[r²SCAN+rVV10] NiO₃Pd (R3̄): mean atomic volume = 10 Å^3/atom
[r²SCAN+rVV10] Cl₄I₂PdTl₂ (I4/mmm): theoretical density = 5.76 g/cm³, ΔE vs. competing phases = 22 meV per atom, E_coh per atom = 2.71 eV atom⁻¹
[r²SCAN+U] schafarzikite (FeO₄Sb₂): E_f = -1.5 eV atom⁻¹
[PBEsol] AlH₆Li₂Na (P3̄): total magnetic moment per atom = 0.0 μB/atom
[r2SCAN] B₄FeLu (Cmmm): bulk modulus = 208 GPa
[r²SCAN+rVV10] Ge₃Mn₅Ni₈ (Pm3̄m) (remark: the magnetic order is undecided): total magnetic moment per atom = 1.4 μB/atom
[r²SCAN0] AlF₆K₂Li (P6₃mc): calculated energy band gap = 11.6 eV
[r2SCAN] Cl₄GdLi (I4₁/a): G = 13 GPa, E = 35 GPa
[r²SCAN+rVV10] Cu₂KNaO₄ (Cmcm): total magnetic moment per atom = 0.0 μB/atom
[r2SCAN] CuGa₂VZn₂ (P4/nmm): E_f = -0.2 eV atom⁻¹
[r²SCAN+U] Cr₃F₅O₂ (C2/c): E_f = -2.7 eV atom⁻¹
[r2SCAN] LaNi₅ (F4̄3m): theoretical density = 8.56 g/cm³, ΔE vs. competing phases = 198 meV per atom, E_coh per atom = 4.57 eV atom⁻¹, N(E_F) = 1.24 per eV per atom; vs experiment: LaNi5 (CaCu5 type, P6/mmm): density 8.3 g/cm³ (X-ray density from lattice constants)
[r2SCAN] O₄PtRu (Cmmm): highest magnetic moment on any atom = 0.93 Bohr magnetons, magnetisation μ_0M = 0.00 T, magnitude of the spin polarisation of the Fermi-level density of states = 0.0 %, E(lowest non-FM order) − E(FM) = -83.9 meV per magnetic atom
[r2SCAN] AlCFO₃ (P6̄2c): E_f = -2.4 eV atom⁻¹
[r²SCAN+rVV10] Ge₂LaLi₇ (R3̄m): mean atomic volume = 20 Å^3/atom
[r²SCAN+rVV10] BiILa₄O₄ (C2/m): calculated energy band gap = 0.1 eV
[r²SCAN+U] CrF₆Na₃ (R3̄): calculated energy band gap = 4.2 eV
[r²SCAN+D4] P₂PoRa₂S₅ (P1̄): mean atomic volume = 29 Å^3/atom
[r2SCAN] PtSSb (P2₁3): mean atomic volume = 20 Å^3/atom
[HSE06] CuLi₅S₃ (P3m1): E_f = -1.3 eV atom⁻¹
[HSE06] Ag₃Rb₃Sb₂ (R3̄m): calculated energy band gap = 1.9 eV
[r2SCAN] IrMnRhSi (F4̄3m): highest magnetic moment on any atom = 3.78 Bohr magnetons, magnetisation μ_0M = 1.10 T, magnitude of the spin polarisation of the Fermi-level density of states = 100 %, E(lowest non-FM order) − E(FM) = 172.3 meV per magnetic atom
[r²SCAN+rVV10] AgCs₂Se₄Ta (Imm2): E_f = -1.1 eV atom⁻¹
[HSE06] ILi (R3̄): calculated energy band gap = 5.6 eV; vs experiment: ILi (Fm-3m): band gap 5.9 eV